First-principles data

HSE06 run on Si-site vacancy in the interface region of Al2O3 on a 4H-SiC(0001) substrate, site bonded to 3 C + 1 O, 0.8 Å into 4H-SiC from interface 1 on its Si face (0001) against Al2O3 (remark: one site in one model; the defect moves or rebonds away from this site) finished: total spin moment in charge state +2 = 0.00 μ_B, smallest O-C spacing across the vacancy for defect charge +2 = 1.28 angstrom
HSE06 run on Sb replacing the dangling-bond Ge (backed by two Ge and one O) near HfO2 on Ge(001), bottom interface Ge(001)/HfO2, no. 2, 0.3 Å on the Ge side (remark: one site in one model) finished: total spin moment in charge state 0 = 0.00 μ_B, length of the shortest bond formed by the Sb atom, with O, charge state 0 = 2.100 angstrom, Q(Sb) from IAO analysis, charge state 0 = 0.78 e
HSE06 run on C on N's site with added H near the interface of Al2O3 on GaN(0001), depth 1.5 Å in the GaN, Ga-polar (0001) face against Al2O3, interface 1 (remark: one site in one model; its depth differs with its charge) finished: total spin moment in charge state +1 = 1 μ_B, largest atomic Hirshfeld spin population, on C, charge state +1 = 0.43 μ_B
HSE06 run on an As vacancy with added 2 H near the interface of Al2O3 on As-terminated GaAs(001), 0.7 Å into the GaAs from interface 1, the upper As-terminated (001) face of GaAs against Al2O3 (remark: one site in one model) finished: total spin moment in charge state 0 = 1 μ_B, largest atomic Hirshfeld spin population, on Ga, charge state 0 = 0.42 μ_B
HSE06 run on an O vacancy near the interface of HfSiO4 on Si(001), 2.7 Å into the amorphous HfSiO4 from interface 1, the upper (001) face of Si against HfSiO4, at a site bonded to 2 Hf + 1 Si (remark: one site in one model) finished: total spin moment in charge state 0 = 0.00 μ_B, smallest Si-Hf spacing across the vacancy for defect charge 0 = 3.09 angstrom
HSE06 run on H_i near the Al2O3/InP(001) interface with In termination, 9.1 Å into the InP from interface 1, the upper cation-terminated (001) face of InP against Al2O3, bonded to 1 P at charge +1, bonded to 1 In at charge -1 (remark: one site in one model) finished: total spin moment in charge state +1 = 0.00 μ_B, length of the shortest bond formed by the H atom, with P, charge state +1 = 1.420 angstrom, Q(H) from IAO analysis, charge state +1 = -0.03 e
r2SCAN run on one Ag atom inserted into a silicon-rich a-SiN:H network containing 13% hydrogen, charge state -1, averaged over the lowest-energy site in each cell (remark: the glass is a bond-switching model) finished: N↑ − N↓ = 0.0 μ_B
HSE06 run on an O vacancy with added NH near the interface of amorphous Al2O3 on amorphous SiO2, 1.2 Å into the amorphous Al2O3 from interface 1 (remark: one site in one model; the passivant doesn't stay bonded at the defect) finished: total spin moment in charge state +2 = 0.00 μ_B